Computed values

Crystal	Symmetry	System	Method	Remark	Highest zone-center phonon frequency [cm-1]
orthorhombic CoTa₄	Ibam, No. 72	-	MACE-MPA-0 (machine-learned potential)	without LO-TO splitting	259
orthorhombic ordered CdS₀.₇₅Te₀.₂₅	Cmmm, No. 65	-	PET-MAD-S 1.6 (machine-learned potential)	without LO-TO splitting	239
rhombohedral CrV₂HfC₄	R3m, No. 160	-	SevenNet-l3i5 (machine-learned potential)	without LO-TO splitting	706
Ag2CaCl4	C2/m	-	GFN1-xTB (tight binding)	doubtful: it relaxed to a cell whose proportions differ from the given one's by over 8%; without LO-TO splitting	259
orthorhombic AlAgRu₃Ta₃	Pmm2, No. 25	-	PET-MAD-S 1.6 (machine-learned potential)	without LO-TO splitting	337
trigonal ZnCd₂Sb₂	P3m1, No. 156	-	PET-MAD-S 1.6 (machine-learned potential)	without LO-TO splitting	149
Pb2Hg3SnS6	P3m1	-	DFT-PBEsol	without LO-TO splitting	239
monoclinic Sn₃SiC	Cm, No. 8	-	SevenNet-l3i5 (machine-learned potential)	without LO-TO splitting	708
triclinic C₁₂H₁₁Cl₃CoN₆	P-1, No. 2	at 0.5 GPa	SevenNet-0+D3(BJ) (machine-learned potential)	without LO-TO splitting	3234
tetragonal AlZn₇Sr₂	P-4m2, No. 115	-	SevenNet-0 (machine-learned potential)	without LO-TO splitting	191
tetragonal VTiSi	P4/nmm, No. 129	-	HISS	without LO-TO splitting	426
orthorhombic IrY₄S₃	Cmmm, No. 65	-	SevenNet-0 (machine-learned potential)	without LO-TO splitting	260
Mo2CrMn	Fm-3m	-	DFT-PBEsol	without LO-TO splitting	260
tetragonal Sn₂Pb₂SeS₃	I4/mmm, No. 139	-	PET-MAD-S 1.6 (machine-learned potential)	without LO-TO splitting	201
hexagonal La₂RbKO₄	P-6m2, No. 187	-	DFT-r2SCAN	without LO-TO splitting	441
TiWInC	P63mc	-	SevenNet-0 (machine-learned potential)	without LO-TO splitting	546
tetragonal Rh₂MoMn	P4/mmm, No. 123	-	DFT-PBEsol	not the ground state; without LO-TO splitting	270
AgCd2InSe4	I-42m	-	PET-OMAD-S+D3(BJ) (machine-learned potential)	without LO-TO splitting	213
orthorhombic Hf₂LaKO₆	Amm2, No. 38	-	MACE-MPA-0 (machine-learned potential)	without LO-TO splitting	763
trigonal Rh₂SrBa₃O₈	P-3m1, No. 164	-	MACE-MPA-0 (machine-learned potential)	without LO-TO splitting	651
PbGeSeO6	P312	-	DFT-PBEsol	without LO-TO splitting	690
trigonal NiCuRh₄Ru₆	P3m1, No. 156	-	PET-OMat-S (machine-learned potential)	without LO-TO splitting	272
SrGaSiH	P3m1	-2.4% biaxial strain in the (10-10) plane	DFT-PBEsol	without LO-TO splitting	1120
tetragonal TiIr₄Ta₃	P4/mmm, No. 123	-	MACE-MPA-0 (machine-learned potential)	without LO-TO splitting	248